Calculated properties

Q: What does DFT-PBEsol give for InLu5N6 (C2/m)?
A: The density is 11.43 g/cm3, the mean nearest-neighbour distance is 2.320 Å, the cell length a is 5.763 Å, the cell length b is 9.972 Å, the unit-cell edge length c is 5.761 Å and the β (conventional cell) is 109.6 degrees.

Task: estimate the DFT-r2SCAN result for rhombohedral CsTcBr6 (#166).
Answer: density 4.181 g/cm3, mean nearest-neighbour distance 2.662 Å, cell length a 7.102 Å, unit-cell edge length c 19.38 Å and average distance from the Br site to its first coordination shell 2.473 Å

Task: estimate the DFT-r2SCAN result for tetragonal LaRuCoSi2 (#119).
Answer: density 6.945 g/cm3, mean nearest-neighbour distance 2.510 Å, cell length a 4.084 Å, unit-cell edge length c 10.18 Å and ⟨d⟩ from the Co site to its 4 NNs 2.333 Å

Q: What does DFT-r2SCAN give for hexagonal ZrCo6Ge6 (#191)?
A: The density is 8.713 g/cm3, the mean nearest-neighbour distance is 2.428 Å, the cell length a is 5.023 Å, the unit-cell edge length c is 7.680 Å and the ⟨d⟩ from the Zr site to its 20 NNs is 3.029 Å.
In experiments on it, the density is 8.45 g/cm³ and a = 5.061, c = 7.808 Å (single crystal, X-ray diffraction).

Q: What does DFT-PBEsol give for rhombohedral SmSF (#166)?
A: The density is 5.625 g/cm3, the mean nearest-neighbour distance is 2.430 Å, the cell length a is 4.474 Å, the unit-cell edge length c is 20.58 Å and the ⟨d⟩ from the S site to its 4 NNs is 2.736 Å.
In experiments on SmSF (tetragonal PbFCl type, P4/nmm), the density is 6.49 g/cm³ (X-ray density).

Task: estimate the r2SCAN+D3(BJ) result for triclinic C18H4Cl4Sb4S4 (#2).
Answer: density 2.763 g/cm3, mean nearest-neighbour distance 1.480 Å, cell length a 7.660 Å, cell length b 8.259 Å, unit-cell edge length c 10.42 Å and ⟨d⟩ from the Sb site to its 2 NNs 2.145 Å

Task: estimate the rVV10 result for monoclinic GaNCl (#12).
Answer: density 2.508 g/cm3, mean nearest-neighbour distance 2.170 Å, cell length a 5.901 Å, cell length b 5.896 Å, unit-cell edge length c 9.494 Å and β (conventional cell) 107.2 degrees

Task: estimate the DFT-PBEsol result for Pd9AuSn2 (P-3m1).
Answer: density 12.37 g/cm3, mean nearest-neighbour distance 2.694 Å, cell length a 4.449 Å, unit-cell edge length c 10.90 Å and average distance from the Pd site to its first coordination shell 2.829 Å

Q: What does DFT-r2SCAN give for Sc3AlN4 (C2/m)?
A: The density is 4.223 g/cm3 and the mean nearest-neighbour distance is 2.166 Å.

Q: What does DFT-r2SCAN give for orthorhombic FeRuPtAu5 (#25)?
A: The density is 17.05 g/cm3, the mean nearest-neighbour distance is 2.756 Å, the cell length a is 3.934 Å, the cell length b is 4.111 Å, the unit-cell edge length c is 8.052 Å and the ⟨d⟩ from the Ru site to its 12 NNs is 2.810 Å.

Q: What does DFT-r2SCAN give for tetragonal HgFeRh4Al2 (#123)?
A: The density is 10.54 g/cm3, the mean nearest-neighbour distance is 2.615 Å, the cell length a is 4.277 Å, the unit-cell edge length c is 6.216 Å and the ⟨d⟩ from the Hg site to its 8 NNs is 2.706 Å.

Q: What does DFT-r2SCAN give for tetragonal YCuZnIn2 (#107)?
A: The density is 7.227 g/cm3, the mean nearest-neighbour distance is 2.624 Å, the cell length a is 4.268 Å, the unit-cell edge length c is 11.29 Å and the ⟨d⟩ from the In site to its 8 NNs is 2.864 Å.

Task: estimate the DFT-r2SCAN result for hexagonal AgGe (#191).
Answer: density 7.320 g/cm3, mean nearest-neighbour distance 2.764 Å, cell length a 5.662 Å, unit-cell edge length c 4.425 Å and ⟨d⟩ from the Ge site to its 6 NNs 2.777 Å

Task: estimate the r2SCAN+D3(BJ) result for monoclinic C2H4Sb4 (#14).
Answer: density 4.766 g/cm3, mean nearest-neighbour distance 1.902 Å, cell length b 16.48 Å, unit-cell edge length c 12.31 Å, β (conventional cell) 101.9 degrees and average distance from the Sb site to its first coordination shell 2.039 Å

Task: estimate the DFT-PBEsol result for tetragonal ZnNiN (#123).
Answer: density 7.061 g/cm3, mean nearest-neighbour distance 1.905 Å, cell length a 3.008 Å, unit-cell edge length c 3.588 Å and ⟨d⟩ from the Zn site to its 4 NNs 2.127 Å

Task: estimate the DFT-r2SCAN result for rhombohedral Pb4CdSe2Te3 (#160).
Answer: density 6.075 g/cm3, mean nearest-neighbour distance 2.925 Å, cell length a 4.399 Å, unit-cell edge length c 72.52 Å and ⟨d⟩ from the Pb site to its 4 NNs 3.130 Å